First-principles data

Compound  Symmetry  Method  Result
YCu2AgP2  P-3m1  r2SCAN  bare Drude plasma energy 2.40 eV; minimum Drude plasma frequency over polarization directions 2.20 eV; lowest plasmon excitation energy 0.57 eV; width of the transparent window on the high-energy side of the plasmon 0.09 eV; opaque-surface solar absorptance α_sol 56 %; visible transmittance T_vis at a film thickness of 10 nm 32 %
tetragonal Ca₂Cu₃AgSn₄  P4̄m2, tetragonal  r2SCAN  bare Drude plasma energy 5.77 eV; minimum Drude plasma frequency over polarization directions 5.46 eV; lowest plasmon excitation energy 12.30 eV; Q_LSP (−ε′/ε″) at 633 nm 0.91; opaque-surface solar absorptance α_sol 35 %; visible transmittance T_vis at a film thickness of 10 nm 47 %
orthorhombic ScZrZn₄  Immm, orthorhombic  r2SCAN  bare Drude plasma energy 4.35 eV; minimum Drude plasma frequency over polarization directions 4.02 eV; lowest plasmon excitation energy 14.78 eV; Q_LSP (−ε′/ε″) at 633 nm 0.36; opaque-surface solar absorptance α_sol 44 %; visible transmittance T_vis at a film thickness of 10 nm 38 %
tetragonal Ba₂Au₃Ga₄Sn  P4̄m2, tetragonal  r2SCAN  bare Drude plasma energy 4.28 eV; minimum Drude plasma frequency over polarization directions 2.91 eV; lowest plasmon excitation energy 11.42 eV; Q_LSP (−ε′/ε″) at 633 nm 0.30; opaque-surface solar absorptance α_sol 38 %; visible transmittance T_vis at a film thickness of 10 nm 28 %
monoclinic ScZr₅N₄  C2/m, monoclinic  r2SCAN  bare Drude plasma energy 3.19 eV; minimum Drude plasma frequency over polarization directions 2.14 eV; lowest plasmon excitation energy 14.30 eV; opaque-surface solar absorptance α_sol 47 %; visible transmittance T_vis at a film thickness of 10 nm 30 %; width of the photon-energy range with hyperbolic dispersion 0.00 eV
tetragonal ScCo₂Ge₂  I4/mmm, tetragonal  r2SCAN  bare Drude plasma energy 3.14 eV; lowest plasmon excitation energy 17.54 eV; Q_LSP (−ε′/ε″) at 633 nm 0.01; opaque-surface solar absorptance α_sol 47 %; visible transmittance T_vis at a film thickness of 10 nm 36 %; width of the photon-energy range with hyperbolic dispersion 0.00 eV
orthorhombic TaWPd₆  Pmm2, orthorhombic  r2SCAN  bare Drude plasma energy 3.66 eV; minimum Drude plasma frequency over polarization directions 2.67 eV; lowest plasmon excitation energy 9.54 eV; opaque-surface solar absorptance α_sol 42 %; visible transmittance T_vis at a film thickness of 10 nm 14 %; width of the photon-energy range with hyperbolic dispersion 0.00 eV
tetragonal Zn₅Al₄  I4/mmm, tetragonal  r2SCAN  bare Drude plasma energy 10.97 eV; minimum Drude plasma frequency over polarization directions 10.68 eV; lowest plasmon excitation energy 14.17 eV; Q_LSP (−ε′/ε″) at 633 nm 0.60; opaque-surface solar absorptance α_sol 12 %; visible transmittance T_vis at a film thickness of 10 nm 10 %
tetragonal YPd₆Au₂  P4₂/mnm, tetragonal  r2SCAN  bare Drude plasma energy 4.10 eV; minimum Drude plasma frequency over polarization directions 3.49 eV; Q_LSP (−ε′/ε″) at 633 nm 0.12; opaque-surface solar absorptance α_sol 41 %; visible transmittance T_vis at a film thickness of 10 nm 28 %; width of the photon-energy range with hyperbolic dispersion 0.00 eV
hexagonal ScZnIn  P6₃mc, hexagonal  r2SCAN  bare Drude plasma energy 2.40 eV; minimum Drude plasma frequency over polarization directions 1.65 eV; lowest plasmon excitation energy 12.87 eV; Q_LSP (−ε′/ε″) at 633 nm 0.06; opaque-surface solar absorptance α_sol 46 %; visible transmittance T_vis at a film thickness of 10 nm 28 %
monoclinic Y₆As₂P₃Te  C2/m, monoclinic  r2SCAN  bare Drude plasma energy 3.21 eV; minimum Drude plasma frequency over polarization directions 3.00 eV; lowest plasmon excitation energy 0.98 eV; onset of interband transitions 1.35 eV; width of the transparent window on the high-energy side of the plasmon 0.37 eV; opaque-surface solar absorptance α_sol 65 %
monoclinic CaLa₂ZrAs₄  P2/m, monoclinic  r2SCAN+rVV10  bare Drude plasma energy 1.64 eV; minimum Drude plasma frequency over polarization directions 1.50 eV; lowest plasmon excitation energy 10.87 eV; opaque-surface solar absorptance α_sol 61 %; visible transmittance T_vis at a film thickness of 10 nm 39 %; width of the photon-energy range with hyperbolic dispersion 0.00 eV
monoclinic Sc₅Co₂  C2/c, monoclinic  r2SCAN  bare Drude plasma energy 1.60 eV; minimum Drude plasma frequency over polarization directions 1.51 eV; lowest plasmon excitation energy 13.04 eV; opaque-surface solar absorptance α_sol 44 %; visible transmittance T_vis at a film thickness of 10 nm 21 %; width of the photon-energy range with hyperbolic dispersion 0.00 eV
inverse Heusler Mn₂NiGe  -  r2SCAN  bare Drude plasma energy 3.56 eV; lowest plasmon excitation energy 16.33 eV; opaque-surface solar absorptance α_sol 50 %; visible transmittance T_vis at a film thickness of 10 nm 28 %; mean imaginary part of the interband dielectric function from 800 to 2500 nm 25
Sc3RhO  I4/mcm  r2SCAN  bare Drude plasma energy 3.05 eV; minimum Drude plasma frequency over polarization directions 2.97 eV; lowest plasmon excitation energy 8.61 eV; opaque-surface solar absorptance α_sol 52 %; visible transmittance T_vis at a film thickness of 10 nm 34 %; width of the photon-energy range with hyperbolic dispersion 0.00 eV
Pd8Se  P-62m  r2SCAN  bare Drude plasma energy 2.91 eV; minimum Drude plasma frequency over polarization directions 2.21 eV; Q_LSP (−ε′/ε″) at 633 nm 0.57; opaque-surface solar absorptance α_sol 30 %; visible transmittance T_vis at a film thickness of 10 nm 22 %; width of the photon-energy range with hyperbolic dispersion 0.00 eV
triclinic Mg₄In₃Sn₂  P1̄, triclinic  r2SCAN  bare Drude plasma energy 6.87 eV; minimum Drude plasma frequency over polarization directions 6.10 eV; lowest plasmon excitation energy 12.03 eV; Q_LSP (−ε′/ε″) at 633 nm 1.1; opaque-surface solar absorptance α_sol 17 %; visible transmittance T_vis at a film thickness of 10 nm 13 %
orthorhombic Mo₄BeB₃  Pmm2, orthorhombic  r2SCAN  bare Drude plasma energy 5.70 eV; minimum Drude plasma frequency over polarization directions 5.10 eV; Q_LSP (−ε′/ε″) at 633 nm 0.12; opaque-surface solar absorptance α_sol 39 %; visible transmittance T_vis at a film thickness of 10 nm 26 %; width of the photon-energy range with hyperbolic dispersion 0.00 eV
orthorhombic Zr₃PN₆  Cmc2₁, orthorhombic  r2SCAN  bare Drude plasma energy 2.43 eV; minimum Drude plasma frequency over polarization directions 0.57 eV; lowest plasmon excitation energy 13.37 eV; opaque-surface solar absorptance α_sol 71 %; visible transmittance T_vis at a film thickness of 10 nm 78 %; width of the photon-energy range with hyperbolic dispersion 1.06 eV
rhombohedral YNi₂RhGa₄  R3̄m, rhombohedral  r2SCAN  bare Drude plasma energy 4.26 eV; minimum Drude plasma frequency over polarization directions 2.79 eV; lowest plasmon excitation energy 14.64 eV; Q_LSP (−ε′/ε″) at 633 nm 0.11; opaque-surface solar absorptance α_sol 42 %; visible transmittance T_vis at a film thickness of 10 nm 32 %
monoclinic ThRuGa₂  P2₁/m, monoclinic  r2SCAN  bare Drude plasma energy 3.09 eV; minimum Drude plasma frequency over polarization directions 2.53 eV; lowest plasmon excitation energy 15.40 eV; opaque-surface solar absorptance α_sol 46 %; visible transmittance T_vis at a film thickness of 10 nm 17 %; width of the photon-energy range with hyperbolic dispersion 0.00 eV
tetragonal CaTeSe₂  P4/mmm, tetragonal  r2SCAN+rVV10  bare Drude plasma energy 7.96 eV; minimum Drude plasma frequency over polarization directions 7.83 eV; lowest plasmon excitation energy 3.60 eV; width of the transparent window on the high-energy side of the plasmon 0.00 eV; Q_LSP (−ε′/ε″) at 633 nm 12; opaque-surface solar absorptance α_sol 9 %
tetragonal TaNbRh₂  P4/mmm, tetragonal  r2SCAN  bare Drude plasma energy 7.49 eV; minimum Drude plasma frequency over polarization directions 7.40 eV; lowest plasmon excitation energy 10.05 eV; opaque-surface solar absorptance α_sol 35 %; visible transmittance T_vis at a film thickness of 10 nm 13 %; width of the photon-energy range with hyperbolic dispersion 0.00 eV
tetragonal LaCuIn₆  P4/mmm, tetragonal  r2SCAN  bare Drude plasma energy 4.24 eV; minimum Drude plasma frequency over polarization directions 3.41 eV; lowest plasmon excitation energy 11.62 eV; Q_LSP (−ε′/ε″) at 633 nm 0.19; opaque-surface solar absorptance α_sol 33 %; visible transmittance T_vis at a film thickness of 10 nm 15 %